Calculated properties

Ga2AsP (Cm), -2% uniaxial strain along [001] by revPBE+D3 => me* 0.16 m_e